Relaxed structures from a DFT study of dicobalt hexacarbonyl tert-butylacetylene adsorbed on bare rutile SnO2(110)

They can include metastable forms and reference structures, such as a clean host or a free molecule. Learned potentials proposed many of the starting structures, and made any amorphous part.

A slab (C12Co2H10O102Sn48), relaxed in r2SCAN+rVV10 with the first 72 atoms held:
174
Lattice="11.7086 0 0 4.0184 10.9974 0 0 0 37" pbc="T T F"
O 7.163 0.916 5
O 9.784 2.749 5
O 12.405 4.582 5
O 3.318 6.415 5
O 5.939 8.248 5
O 8.56 10.081 5
Sn 5.852 0 6.164
Sn 8.473 1.833 6.164
Sn 11.095 3.666 6.164
Sn 13.716 5.498 6.164
Sn 4.628 7.331 6.164
Sn 7.25 9.164 6.164
O 9.682 0.104 6.285
O 4.644 1.728 6.286
O 12.303 1.937 6.285
O 7.265 3.561 6.286
O 3.216 3.77 6.285
O 9.886 5.394 6.286
O 5.837 5.603 6.285
O 12.507 7.226 6.286
O 8.458 7.436 6.285
O 3.42 9.059 6.286
O 11.079 9.269 6.285
O 6.041 10.892 6.286
Sn 11.706 0 6.57
Sn 2.619 1.833 6.57
Sn 5.24 3.666 6.57
Sn 7.861 5.498 6.57
Sn 10.482 7.331 6.57
Sn 13.104 9.164 6.57
O 7.163 0.916 7.616
O 9.784 2.749 7.616
O 12.405 4.582 7.616
O 3.318 6.415 7.616
O 5.939 8.248 7.616
O 8.56 10.08 7.616
O 11.706 0 8.556
O 2.619 1.833 8.556
O 5.24 3.666 8.556
O 7.861 5.499 8.556
O 10.482 7.332 8.556
O 13.103 9.165 8.556
Sn 7.163 0.916 9.634
Sn 9.784 2.749 9.634
Sn 12.405 4.582 9.634
Sn 3.317 6.415 9.634
Sn 5.939 8.248 9.634
Sn 8.56 10.081 9.634
O 9.226 0.756 9.745
O 5.099 1.077 9.744
O 11.848 2.589 9.745
O 7.72 2.91 9.744
O 2.76 4.421 9.745
O 10.341 4.743 9.744
O 5.381 6.254 9.745
O 12.962 6.576 9.744
O 8.002 8.087 9.745
O 3.875 8.409 9.744
O 10.623 9.92 9.745
O 6.496 10.242 9.744
Sn 1.308 0.916 9.898
Sn 3.929 2.749 9.898
Sn 6.551 4.582 9.898
Sn 9.172 6.415 9.898
Sn 11.793 8.248 9.898
Sn 14.414 10.081 9.898
O 11.706 0 11.166
O 2.619 1.833 11.166
O 5.24 3.666 11.166
O 7.861 5.498 11.166
O 10.482 7.331 11.166
O 13.104 9.164 11.166
O 7.142 0.931 11.732
O 9.798 2.745 11.735
O 12.406 4.569 11.736
O 3.312 6.441 11.734
O 8.516 10.116 11.749
O 5.919 8.301 11.75
Sn 5.838 0.003 13.014
Sn 8.467 1.841 12.989
Sn 11.088 3.676 13.012
Sn 13.711 5.509 12.992
Sn 4.631 7.346 13.02
O 9.635 0.159 13.142
O 3.181 3.834 13.145
O 5.807 5.677 13.115
Sn 7.242 9.172 13.058
O 11.021 9.323 13.115
Sn 11.68 0 13.21
O 4.683 1.698 13.22
Sn 2.629 1.859 13.208
O 12.268 1.989 13.236
O 7.31 3.518 13.182
Sn 5.25 3.699 13.221
O 9.921 5.345 13.192
O 12.532 7.171 13.182
O 8.415 7.497 13.152
O 3.436 9.013 13.222
Sn 13.07 9.167 13.22
Sn 7.857 5.517 13.26
Sn 10.467 7.343 13.259
O 6.058 10.868 13.273
O 7.207 0.889 14.344
O 3.327 6.37 14.35
O 9.8 2.727 14.365
O 12.422 4.561 14.367
O 5.941 8.216 14.393
O 8.587 10.069 14.385
O 5.256 3.839 15.248
O 12.944 9.207 15.248
O 11.537 0.055 15.306
O 2.627 2.009 15.304
O 7.844 5.55 15.306
O 10.44 7.368 15.304
Sn 7.178 0.92 16.328
Sn 3.312 6.405 16.335
O 6.44 10.309 16.286
Sn 1.276 0.966 16.371
O 5.138 1.129 16.383
Sn 9.76 2.779 16.353
Sn 12.388 4.618 16.355
Sn 5.889 8.3 16.419
O 3.823 8.394 16.42
Sn 8.525 10.156 16.404
Sn 4.06 2.855 16.577
O 7.738 2.868 16.611
O 10.375 4.697 16.638
O 12.999 6.547 16.611
Sn 14.271 9.997 16.584
O 9.232 0.814 16.744
O 2.707 4.437 16.745
O 5.309 6.355 16.744
Sn 9.135 6.47 16.742
O 7.909 8.231 16.718
O 10.551 10.026 16.74
O 11.841 2.602 16.764
Sn 6.575 4.648 16.769
Sn 11.724 8.252 16.76
O 5.264 3.641 17.907
O 10.464 7.319 17.948
O 13.105 9.145 17.907
O 2.757 1.555 17.993
O 7.88 5.525 17.952
O 4.234 10.791 17.998
O 8.037 10.747 18.489
O 5.487 8.988 18.565
C 3.094 0.54 18.767
C 5.072 10.142 18.776
H 8.07 8.168 19.489
H 9.922 9.983 19.695
H 9.187 7.04 20.238
Co 6.022 10.936 20.193
C 1.055 1.361 20.261
O 12.141 2.314 20.314
C 8.409 7.774 20.447
H 10.965 8.79 20.457
C 10.201 9.544 20.65
H 7.568 7.279 20.936
C 8.992 8.888 21.335
H 10.632 10.322 21.285
C 3.59 0.176 21.397
O 3.685 9.459 21.37
C 4.759 9.895 21.414
H 4.141 1.106 21.456
C 7.928 9.903 21.565
Co 6.265 10.11 22.429
H 10.259 7.597 22.486
C 9.438 8.29 22.678
H 8.636 7.737 23.164
C 6.207 8.608 23.326
H 9.796 9.065 23.358
C 1.55 0.193 23.654
O 6.12 7.634 23.917
O 1.16 0.892 24.468

A slab (C12Co2H10O102Sn48), relaxed in r2SCAN+rVV10 with the first 72 atoms held:
174
Lattice="11.7086 0 0 4.0184 10.9974 0 0 0 37" pbc="T T F"
O 7.163 0.916 5
O 9.784 2.749 5
O 12.405 4.582 5
O 3.318 6.415 5
O 5.939 8.248 5
O 8.56 10.081 5
Sn 5.852 0 6.164
Sn 8.473 1.833 6.164
Sn 11.095 3.666 6.164
Sn 13.716 5.498 6.164
Sn 4.628 7.331 6.164
Sn 7.25 9.164 6.164
O 9.682 0.104 6.285
O 4.644 1.728 6.286
O 12.303 1.937 6.285
O 7.265 3.561 6.286
O 3.216 3.77 6.285
O 9.886 5.394 6.286
O 5.837 5.603 6.285
O 12.507 7.226 6.286
O 8.458 7.436 6.285
O 3.42 9.059 6.286
O 11.079 9.269 6.285
O 6.041 10.892 6.286
Sn 11.706 0 6.57
Sn 2.619 1.833 6.57
Sn 5.24 3.666 6.57
Sn 7.861 5.498 6.57
Sn 10.482 7.331 6.57
Sn 13.104 9.164 6.57
O 7.163 0.916 7.616
O 9.784 2.749 7.616
O 12.405 4.582 7.616
O 3.318 6.415 7.616
O 5.939 8.248 7.616
O 8.56 10.08 7.616
O 11.706 0 8.556
O 2.619 1.833 8.556
O 5.24 3.666 8.556
O 7.861 5.499 8.556
O 10.482 7.332 8.556
O 13.103 9.165 8.556
Sn 7.163 0.916 9.634
Sn 9.784 2.749 9.634
Sn 12.405 4.582 9.634
Sn 3.317 6.415 9.634
Sn 5.939 8.248 9.634
Sn 8.56 10.081 9.634
O 9.226 0.756 9.745
O 5.099 1.077 9.744
O 11.848 2.589 9.745
O 7.72 2.91 9.744
O 2.76 4.421 9.745
O 10.341 4.743 9.744
O 5.381 6.254 9.745
O 12.962 6.576 9.744
O 8.002 8.087 9.745
O 3.875 8.409 9.744
O 10.623 9.92 9.745
O 6.496 10.242 9.744
Sn 1.308 0.916 9.898
Sn 3.929 2.749 9.898
Sn 6.551 4.582 9.898
Sn 9.172 6.415 9.898
Sn 11.793 8.248 9.898
Sn 14.414 10.081 9.898
O 11.706 0 11.166
O 2.619 1.833 11.166
O 5.24 3.666 11.166
O 7.861 5.498 11.166
O 10.482 7.331 11.166
O 13.104 9.164 11.166
O 7.183 0.903 11.731
O 9.828 2.716 11.748
O 3.321 6.392 11.734
O 5.936 8.263 11.736
O 8.544 10.086 11.735
O 12.424 4.531 11.75
Sn 8.486 1.832 13.013
Sn 13.711 5.486 13.02
Sn 4.631 7.323 12.992
Sn 7.254 9.155 13.012
Sn 9.875 10.99 12.988
O 4.689 1.675 13.141
O 7.321 3.509 13.116
Sn 11.101 3.66 13.06
O 12.536 7.156 13.115
O 3.453 8.998 13.145
O 9.641 0.136 13.218
Sn 2.645 1.835 13.209
Sn 5.273 3.664 13.221
O 3.199 3.819 13.22
O 9.928 5.335 13.153
O 5.811 5.661 13.18
O 8.421 7.487 13.189
Sn 13.093 9.132 13.22
O 11.033 9.314 13.18
O 6.075 10.843 13.234
Sn 15.714 10.973 13.207
O 12.285 1.963 13.269
Sn 7.876 5.49 13.261
Sn 10.485 7.315 13.262
O 7.116 0.944 14.341
O 9.754 2.763 14.382
O 12.404 4.618 14.393
O 3.309 6.461 14.35
O 5.922 8.27 14.367
O 8.544 10.103 14.365
O 5.396 3.627 15.248
O 13.088 8.993 15.247
O 2.788 1.78 15.305
O 7.899 5.47 15.306
O 10.497 7.286 15.307
O 4.01 10.823 15.299
Sn 7.145 0.915 16.324
O 11.902 2.527 16.272
Sn 3.325 6.428 16.336
O 9.183 0.705 16.376
Sn 1.338 0.874 16.369
Sn 9.815 2.679 16.404
O 2.811 4.439 16.424
Sn 12.454 4.533 16.421
Sn 5.956 8.217 16.355
Sn 8.583 10.052 16.353
Sn 4.07 2.835 16.584
O 5.346 6.288 16.618
O 7.968 8.136 16.645
O 10.605 9.966 16.613
Sn 14.285 9.981 16.57
O 5.091 1.019 16.742
O 7.788 2.805 16.73
O 10.435 4.604 16.707
O 13.036 6.48 16.744
O 3.929 8.398 16.744
Sn 6.621 4.58 16.766
Sn 9.211 6.361 16.751
Sn 11.771 8.186 16.767
O 6.501 10.232 16.755
O 5.236 3.687 17.906
O 13.083 9.197 17.906
O 11.559 0.294 17.971
O 2.385 2.03 17.999
O 7.892 5.499 17.953
O 10.468 7.312 17.953
O 10.302 2.102 18.464
O 12.848 3.834 18.567
C 11.223 1.312 18.753
C 1.542 2.679 18.776
H 8.943 0.172 19.697
C 1.553 0.37 20.195
Co 12.331 1.826 20.208
O 6.186 10.407 20.195
H 8.134 1.505 20.555
C 8.606 0.528 20.671
H 14.882 9.985 20.696
H 10.052 3.827 20.8
H 11.877 10.814 21.027
C 10.657 3.021 21.189
C 10.686 1.72 21.356
C 2.03 2.701 21.409
O 3.171 2.905 21.39
C 9.762 0.578 21.685
C 14.514 10.236 21.693
H 13.832 9.442 22
Co 12.159 2.838 22.306
H 15.358 10.252 22.388
C 12.135 4.476 22.935
C 9.195 0.872 23.084
H 8.636 1.809 23.089
O 12.111 5.547 23.33
H 8.522 0.062 23.373
H 9.99 0.939 23.829
C 0.943 1.983 23.769
O 1.215 1.43 24.731

A slab (C12Co2H10O102Sn48), relaxed in r2SCAN+rVV10 with the first 72 atoms held:
174
Lattice="11.7086 0 0 4.0184 10.9974 0 0 0 37" pbc="T T F"
O 7.163 0.916 5
O 9.784 2.749 5
O 12.405 4.582 5
O 3.318 6.415 5
O 5.939 8.248 5
O 8.56 10.081 5
Sn 5.852 0 6.164
Sn 8.473 1.833 6.164
Sn 11.095 3.666 6.164
Sn 13.716 5.498 6.164
Sn 4.628 7.331 6.164
Sn 7.25 9.164 6.164
O 9.682 0.104 6.285
O 4.644 1.728 6.286
O 12.303 1.937 6.285
O 7.265 3.561 6.286
O 3.216 3.77 6.285
O 9.886 5.394 6.286
O 5.837 5.603 6.285
O 12.507 7.226 6.286
O 8.458 7.436 6.285
O 3.42 9.059 6.286
O 11.079 9.269 6.285
O 6.041 10.892 6.286
Sn 11.706 0 6.57
Sn 2.619 1.833 6.57
Sn 5.24 3.666 6.57
Sn 7.861 5.498 6.57
Sn 10.482 7.331 6.57
Sn 13.104 9.164 6.57
O 7.163 0.916 7.616
O 9.784 2.749 7.616
O 12.405 4.582 7.616
O 3.318 6.415 7.616
O 5.939 8.248 7.616
O 8.56 10.08 7.616
O 11.706 0 8.556
O 2.619 1.833 8.556
O 5.24 3.666 8.556
O 7.861 5.499 8.556
O 10.482 7.332 8.556
O 13.103 9.165 8.556
Sn 7.163 0.916 9.634
Sn 9.784 2.749 9.634
Sn 12.405 4.582 9.634
Sn 3.317 6.415 9.634
Sn 5.939 8.248 9.634
Sn 8.56 10.081 9.634
O 9.226 0.756 9.745
O 5.099 1.077 9.744
O 11.848 2.589 9.745
O 7.72 2.91 9.744
O 2.76 4.421 9.745
O 10.341 4.743 9.744
O 5.381 6.254 9.745
O 12.962 6.576 9.744
O 8.002 8.087 9.745
O 3.875 8.409 9.744
O 10.623 9.92 9.745
O 6.496 10.242 9.744
Sn 1.308 0.916 9.898
Sn 3.929 2.749 9.898
Sn 6.551 4.582 9.898
Sn 9.172 6.415 9.898
Sn 11.793 8.248 9.898
Sn 14.414 10.081 9.898
O 11.706 0 11.166
O 2.619 1.833 11.166
O 5.24 3.666 11.166
O 7.861 5.498 11.166
O 10.482 7.331 11.166
O 13.104 9.164 11.166
O 7.166 0.924 11.718
O 9.786 2.757 11.726
O 12.395 4.582 11.724
O 3.31 6.416 11.715
O 5.939 8.252 11.716
O 8.558 10.084 11.718
Sn 5.852 0.003 12.979
Sn 8.477 1.839 12.995
Sn 11.092 3.667 13.015
Sn 13.709 5.497 12.99
Sn 4.626 7.334 12.975
Sn 7.248 9.168 12.986
O 9.643 0.162 13.139
O 4.682 1.673 13.142
O 12.264 1.992 13.147
O 7.301 3.509 13.147
O 3.176 3.827 13.137
O 5.795 5.662 13.13
O 12.544 7.176 13.149
O 8.417 7.497 13.133
O 3.457 9.006 13.142
O 11.039 9.328 13.132
O 6.079 10.838 13.144
Sn 5.237 3.669 13.245
O 9.921 5.344 13.155
Sn 7.857 5.503 13.242
Sn 10.481 7.337 13.244
Sn 13.102 9.169 13.25
Sn 11.704 0.002 13.253
Sn 2.617 1.835 13.251
O 7.16 0.906 14.322
O 9.778 2.74 14.347
O 12.414 4.583 14.34
O 3.327 6.421 14.313
O 5.939 8.248 14.327
O 8.562 10.081 14.33
O 2.626 1.824 15.271
O 5.231 3.674 15.263
O 7.833 5.53 15.258
O 10.463 7.372 15.262
O 13.094 9.186 15.271
O 4.017 10.987 15.274
Sn 7.158 0.915 16.302
Sn 12.41 4.585 16.344
Sn 3.321 6.423 16.291
Sn 5.937 8.257 16.309
Sn 8.555 10.085 16.312
Sn 9.775 2.756 16.353
O 7.735 2.855 16.543
O 10.373 4.706 16.509
O 13.011 6.541 16.545
O 9.172 0.81 16.612
O 5.133 1.025 16.602
O 11.803 2.643 16.564
O 2.741 4.489 16.558
O 5.346 6.319 16.613
O 7.962 8.145 16.621
O 3.913 8.361 16.601
O 10.577 9.974 16.624
O 6.532 10.193 16.61
Sn 1.297 0.93 16.714
Sn 3.924 2.758 16.714
Sn 6.543 4.579 16.693
Sn 9.174 6.413 16.675
Sn 11.796 8.248 16.705
Sn 14.406 10.089 16.724
O 11.698 0.013 17.895
O 2.605 1.853 17.889
O 5.244 3.669 17.886
O 7.887 5.463 17.863
O 10.501 7.288 17.878
O 13.105 9.147 17.896
O 12.468 4.629 18.686
O 9.654 2.973 18.792
C 9.554 3.771 19.626
C 12.136 5.211 19.635
O 7.991 7.307 20.215
H 11.658 2.165 20.446
C 8.533 6.34 20.472
O 10.891 8.742 20.638
C 11.159 7.65 20.802
H 1.449 2.964 20.943
Co 9.418 4.859 20.997
Co 11.607 5.928 21.122
C 12.323 2.353 21.291
H 1.019 1.389 21.604
C 8.088 4.112 21.859
C 13.122 6.24 21.951
H 9.783 1.838 22.149
C 10.972 4.324 22.075
O 7.22 3.639 22.43
C 11.592 3.013 22.459
O 2.406 6.46 22.47
C 10.414 5.436 22.574
C 10.474 2.084 22.957
H 10.913 1.154 23.322
H 1.697 3.905 23.283
H 10.125 5.906 23.501
C 12.581 3.27 23.607
H 9.91 2.543 23.772
H 1.294 2.321 23.942
H 12.086 3.747 24.455

A slab (C12Co2H10O102Sn48), relaxed in r2SCAN+rVV10 with the first 72 atoms held:
174
Lattice="11.7086 0 0 4.0184 10.9974 0 0 0 37" pbc="T T F"
O 7.163 0.916 5
O 9.784 2.749 5
O 12.405 4.582 5
O 3.318 6.415 5
O 5.939 8.248 5
O 8.56 10.081 5
Sn 5.852 0 6.164
Sn 8.473 1.833 6.164
Sn 11.095 3.666 6.164
Sn 13.716 5.498 6.164
Sn 4.628 7.331 6.164
Sn 7.25 9.164 6.164
O 9.682 0.104 6.285
O 4.644 1.728 6.286
O 12.303 1.937 6.285
O 7.265 3.561 6.286
O 3.216 3.77 6.285
O 9.886 5.394 6.286
O 5.837 5.603 6.285
O 12.507 7.226 6.286
O 8.458 7.436 6.285
O 3.42 9.059 6.286
O 11.079 9.269 6.285
O 6.041 10.892 6.286
Sn 11.706 0 6.57
Sn 2.619 1.833 6.57
Sn 5.24 3.666 6.57
Sn 7.861 5.498 6.57
Sn 10.482 7.331 6.57
Sn 13.104 9.164 6.57
O 7.163 0.916 7.616
O 9.784 2.749 7.616
O 12.405 4.582 7.616
O 3.318 6.415 7.616
O 5.939 8.248 7.616
O 8.56 10.08 7.616
O 11.706 0 8.556
O 2.619 1.833 8.556
O 5.24 3.666 8.556
O 7.861 5.499 8.556
O 10.482 7.332 8.556
O 13.103 9.165 8.556
Sn 7.163 0.916 9.634
Sn 9.784 2.749 9.634
Sn 12.405 4.582 9.634
Sn 3.317 6.415 9.634
Sn 5.939 8.248 9.634
Sn 8.56 10.081 9.634
O 9.226 0.756 9.745
O 5.099 1.077 9.744
O 11.848 2.589 9.745
O 7.72 2.91 9.744
O 2.76 4.421 9.745
O 10.341 4.743 9.744
O 5.381 6.254 9.745
O 12.962 6.576 9.744
O 8.002 8.087 9.745
O 3.875 8.409 9.744
O 10.623 9.92 9.745
O 6.496 10.242 9.744
Sn 1.308 0.916 9.898
Sn 3.929 2.749 9.898
Sn 6.551 4.582 9.898
Sn 9.172 6.415 9.898
Sn 11.793 8.248 9.898
Sn 14.414 10.081 9.898
O 11.706 0 11.166
O 2.619 1.833 11.166
O 5.24 3.666 11.166
O 7.861 5.498 11.166
O 10.482 7.331 11.166
O 13.104 9.164 11.166
O 7.141 0.93 11.732
O 9.797 2.744 11.735
O 12.406 4.568 11.736
O 3.311 6.44 11.734
O 8.515 10.116 11.749
O 5.918 8.3 11.751
Sn 5.837 0.002 13.015
Sn 8.466 1.84 12.989
Sn 11.088 3.676 13.012
Sn 13.711 5.508 12.992
Sn 4.63 7.345 13.019
O 9.634 0.158 13.142
O 3.18 3.833 13.145
O 5.806 5.676 13.115
Sn 7.241 9.172 13.059
O 11.02 9.322 13.115
Sn 11.679 -0.001 13.21
O 4.682 1.697 13.22
Sn 2.628 1.858 13.208
O 12.267 1.988 13.236
O 7.309 3.517 13.182
Sn 5.249 3.699 13.221
O 9.92 5.344 13.192
O 12.531 7.17 13.181
O 8.414 7.497 13.152
O 3.435 9.012 13.222
Sn 13.069 9.166 13.22
Sn 7.856 5.516 13.26
Sn 10.466 7.342 13.259
O 6.058 10.867 13.273
O 7.206 0.888 14.343
O 3.326 6.369 14.35
O 9.799 2.726 14.365
O 12.421 4.56 14.367
O 5.94 8.215 14.393
O 8.586 10.068 14.386
O 5.253 3.837 15.249
O 12.942 9.205 15.247
O 11.536 0.053 15.305
O 2.626 2.007 15.305
O 7.842 5.549 15.305
O 10.439 7.366 15.304
Sn 7.176 0.918 16.328
Sn 3.31 6.402 16.336
O 6.437 10.306 16.29
Sn 1.274 0.964 16.371
O 5.136 1.127 16.383
Sn 9.758 2.777 16.352
Sn 12.386 4.615 16.355
Sn 5.886 8.297 16.418
O 3.821 8.392 16.418
Sn 8.523 10.154 16.407
Sn 4.058 2.852 16.579
O 7.736 2.865 16.61
O 10.373 4.695 16.637
O 12.997 6.545 16.612
Sn 14.268 9.995 16.581
O 9.23 0.812 16.742
O 2.705 4.434 16.746
O 5.308 6.353 16.745
Sn 9.133 6.467 16.741
O 7.906 8.229 16.718
O 10.549 10.024 16.74
O 11.839 2.6 16.764
Sn 6.572 4.645 16.768
Sn 11.721 8.25 16.762
O 5.263 3.638 17.908
O 10.459 7.316 17.949
O 13.104 9.142 17.906
O 2.755 1.546 17.994
O 7.879 5.519 17.951
O 4.224 10.793 17.994
O 8.04 10.742 18.493
O 5.472 8.989 18.569
C 3.092 0.53 18.77
C 5.059 10.144 18.774
H 7.996 8.167 19.436
H 9.894 9.894 19.784
H 9.006 6.948 20.196
Co 6.005 10.933 20.193
C 1.051 1.367 20.252
O 12.147 2.328 20.3
C 8.264 7.722 20.394
H 10.856 8.608 20.502
C 10.13 9.392 20.72
H 7.374 7.264 20.827
C 8.872 8.769 21.345
C 3.576 0.113 21.399
H 4.172 1.016 21.448
O 3.618 9.524 21.357
C 4.703 9.932 21.411
H 10.586 10.113 21.403
C 7.854 9.828 21.577
Co 6.202 10.119 22.438
H 10.048 7.38 22.481
C 9.243 8.092 22.672
H 8.404 7.544 23.095
C 6.081 8.643 23.372
H 9.596 8.82 23.406
C 1.515 0.253 23.633
O 5.947 7.692 23.991
O 1.143 0.984 24.426
